DFT results

compound; symmetry; case; method; remark; result; measured
HNiOF; R3m; neutral hydrogen vacancy (V_H), vs. pure elements, 28 atoms/cell; r2SCAN meta-GGA; -; ΔE_f 2.27 eV; -
SrLa2Cu6; P6/mmm; -; r2SCAN meta-GGA; -; heat of formation -0.14 eV/atom; -
CoSeS; P213; substitutional tellurium impurity at the sulfur site (Te_S), substitution level 1/8; r2SCAN meta-GGA; -; "lattice constant a 5.689 Å; doped-site bond distance d_avg, averaged over the 4 nearest neighbours 2.483 Å; lattice volume change on a per-atom basis 3.132 %"; -
V3Cr; P4/mmm; -; r2SCAN meta-GGA; -; density of states within about 0.4 eV of the Fermi energy 1.343 states/eV per atom; -
GeSi5C2; P3m1; (11-20) surface, d_slab = 6.7 Å; mBEEF; doubtful: it includes the strain energy of another functional's geometry; surface energy γ 0.64 J/m2; -
TaNb2WS8; Pmm2; -; GFN1-xTB (tight binding); doubtful: it relaxed to a cell whose proportions differ from the given one's by over 8%; density of states within about 0.4 eV of the Fermi energy 0.681 states/eV per atom; -
ScBiS2; C2/c; (010) surface, d_slab = 7.3 Å; AM05; doubtful: it includes the strain energy of another functional's geometry; surface energy γ 0.50 J/m2; -
VMo4; C2/m; (001) surface, 5.3 Å film; r2SCAN+SOC; -; density of states within about 0.2 eV of the Fermi energy 0.884 states/eV per atom; -
Cu2ZnIn2S5; P1; substitutional thallium impurity at the indium site (Tl_In) (site 1 of 2), substitution level 1/8; CAM-B3LYP; -; theoretical electronic gap between occupied and empty levels 3.764 eV; -
Ag3Cu; P4/nmm; (101) surface, 8.4 Å film; r2SCAN meta-GGA; -; surface energy γ 1.18 J/m2; -
IrS2O8; C2/m; substitutional fluorine impurity at the oxygen site (F_O) (site 1 of 3), substitution level 1/24; r2SCAN50; doubtful; theoretical largest spacing between adjacent energy levels near the Fermi level 3.703 eV; -
BaZnAlSi2; I-4m2; (100) surface, d_slab = 8.9 Å; HSEsol; -; theoretical band gap E_g 0.00 eV; -
Sc2Ti2Sn2N; I4/mmm; -; r2SCAN meta-GGA; -; "lattice constant a 4.173 Å; length of lattice vector c 14.87 Å; mass density 5.607 g cm⁻³; nearest-neighbor distance averaged over all atoms 2.397 Å; shortest nearest-neighbor distance 2.087 Å"; -
Ta5NbIn2; I4/mmm; -; HISS; -; theoretical band gap E_g 0.00 eV; -
Zr5Sb3Se; P63/mcm; substitutional phosphorus impurity at the selenium site (P_Se), substitution level 1/4; r2SCAN meta-GGA; -; density of states within about 0.4 eV of the Fermi energy 0.558 states/eV per atom; -
ZrIr2In; I4/mmm; -; HSE12s+SOC; -; theoretical band gap E_g 0.00 eV; -
TiIr2Al8; Immm; substitutional ruthenium impurity at the iridium site (Ru_Ir), substitution level 1/6; HSE06 hybrid DFT; -; ΔE_sub 0.87 eV; -
Ir2Ni; Immm; (100) surface, d_slab = 12.1 Å; rev-vdW-DF2; doubtful: it includes the strain energy of another functional's geometry; surface energy γ 3.10 J/m2; -
NbNi; P4/mmm; (101) surface, 13.2 Å film; HSE12s; -; electron work function 4.52 eV; -
PdCu6; R-3m; neutral palladium antisite on the copper site (Pd_Cu) (site 3 of 3), 28-atom cell, Cu-rich growth conditions; HSE06 hybrid DFT; doubtful: it includes the strain energy of another functional's geometry; ΔE_f -0.13 eV; -
CsRbH2Br3Cl; C2; -; DFT (PBEsol); -; heat of formation -1.22 eV/atom; -
Nb2W2S5Te3; Cm; Cl substituting for S (site 2 of 5), 1 in 10; DFT-LDA; doubtful: the cells may differ in a second way, such as a distortion that only some of them made, so their differences needn't come from the stated change; density of states within about 0.4 eV of the Fermi energy 0.374 states/eV per atom; -
U2N2Te; I4/mmm; (101) surface, 11.0 Å film; r2SCAN meta-GGA; -; "density of states within about 0.2 eV of the Fermi energy 0.470 states/eV per atom; spin polarization around the Fermi energy 100 %; maximum spin magnetic moment on a single atom 2.044 μ_B"; -
CoNiCuAl; F-43m; (110) surface, 6.0 Å film; DFT (PBEsol); -; net spin moment 0.19 Bohr magnetons per atom; -
FrTl2Cl3; I4/mmm; neutral chlorine vacancy (V_Cl) (next to 1 Fr and 5 Tl), 30-atom simulation cell; DFT (PBEsol); -; "total spin magnetic moment of the cell 1 μ_B; maximum spin magnetic moment on a single atom 0.167 μ_B"; -
BiSbSSeTe; Pm; -; rev-vdW-DF2; -; heat of formation -0.30 eV/atom; -
BaZn2Sb2; I4/mmm; substitutional silicon impurity at the antimony site (Si_Sb), substitution level 1/10; WC; -; density of states within about 0.4 eV of the Fermi energy 0.250 states/eV per atom; -
TiAgZnIn; P4mm; -; DFT (PBEsol); -; heat of formation -0.14 eV/atom; -
Mg2Zn3S4Te; R3m; (11-20) surface, 5.9 Å film; HSE06 hybrid DFT; -; theoretical band gap E_g 3.21 eV; -
Ta5Mo4; P-3m1; substitutional niobium impurity at the tantalum site (Nb_Ta) (site 3 of 3), substitution level 1/20; SG4; doubtful: it includes the strain energy of another functional's geometry; ΔE_sub 0.03 eV; -
Rh3Co2Al5; P2/m; -; r2SCAN meta-GGA; -; mean separation ⟨d⟩ between rhodium and its 8 closest neighbors 2.557 Å; -
silica (SiO2); C2/c; -; HISS; -; "theoretical largest spacing between adjacent energy levels near the Fermi level 8.728 eV; theoretical electronic gap between occupied and empty levels 8.728 eV"; SiO2 (phase not stated): band gap 9.0 eV (indirect)